Crystal & System & Functional & Remark & Shortest bond length Mo-Mo [Å] & Longest bond length Mo-Mo [Å] & Bond length Mo-F (to the adsorbate) [Å] \\
\hline
bare Mo(110) & surface Mo atom (bonded to 10 Mo, and to F of the adsorbate; 0.1 Å above the adsorbate-free surface's top heavy atom) beside intact adsorbed SiMe3F, coverage 0.89 per nm² & r2SCAN+rVV10 & at best metastable, as a reacted form is lower & 2.70 & 3.16 & 2.33 \\